When CdZn11 [Pmm2] (+0.5% biaxial strain in the (100) plane) is calculated with PBE, the a-axis length is 2.780 Å, the unit-cell edge length b is 13.97 Å, the c-axis lattice parameter is 4.866 Å, the ρ_calc is 7.304 g/cm³, the average nearest-neighbor distance ⟨dNN⟩ is 2.757 Å and the shortest Cd nearest-neighbour distance is 2.780 Å. We ran PBEsol on orthorhombic TaAl [#65] and found that its calculated band gap Eg is 0.00 eV. Experiment gives TaAl (phase not stated) a band gap of 0 eV (metallic, no gap). When rhombohedral GaAlSe3 [#148] is calculated with r2SCAN, the calculated minimum direct energy gap is 0.724 eV. We ran PBEsol on CuBaH3 [Pm-3m] and found that its atomic volume is 11.6 Å3/atom. When monoclinic SnWS4 [#8] is calculated with PBE+D3(BJ), the atomic volume is 20.0 Å3/atom. We ran r2SCAN on TaP [I41md] (-1.6% uniaxial strain along [100]) and found that its atomic volume is 15.7 Å3/atom. We ran PBEsol0 on monoclinic ordered Sc0.8Al0.2N [#12] and found that its calculated minimum direct energy gap is 3.090 eV. When chalcopyrite BeSiAs2 is calculated with MS2, the hole eff. mass (directional harmonic avg.) is 0.258 mₑ. We ran HSE06@PBE on monoclinic zinc tungstate [#13] (uniaxial [100] strain of -1.5%) and found that its calculated minimum direct energy gap is 4.741 eV. When rhombohedral FeNiTi2O6 [#146] is calculated with HSE06, the largest on-site spin moment is 3.676 μ_B. We ran PBEsol on chalcopyrite MgSiN2 [I-42d] (+1.6% uniaxial strain along [001], other dimensions held) and found that its elastic strain energy is 1.650 meV/atom and its uniaxial stress (tension positive) is 3.101 GPa. When trigonal ordered MoS0.25Se0.75Te [#156] ((0001)-plane biaxial strain: +0.8%) is calculated with PBE+D3(BJ), the a-axis length is 3.389 Å, the c-axis lattice parameter is 26.16 Å, the ρ_calc is 7.425 g/cm³, the average nearest-neighbor distance ⟨dNN⟩ is 2.592 Å, the shortest Se nearest-neighbour distance is 2.541 Å and the distance from Se to its farthest first-shell neighbor is 2.550 Å. We ran PET-OMAD-S (machine-learned potential) on trigonal ordered Cd0.25Hg0.25Zn0.5S [#156] and found that its lowest optical-branch frequency at the BZ center (negative for an imaginary mode) is 27.12 cm-1. When trigonal Ag2In2Bi [#156] is calculated with PBE, the atomic volume is 25.5 Å3/atom. We ran PET-OMat-S (machine-learned potential) on orthorhombic Fe2PtNi [#47] ((010) in-plane biaxial strain of +4.5%, no out-of-plane cell relaxation) and found that its elastic strain energy is 57.02 meV/atom and its avg. in-plane stress (+ = tension) is 15.15 GPa. When rhombohedral ordered Si0.5Ge0.5 [#166] ((0001)-plane biaxial strain: -0.75%) is calculated with PBEsol, the strain perpendicular to the (0001) plane is 0.322 %.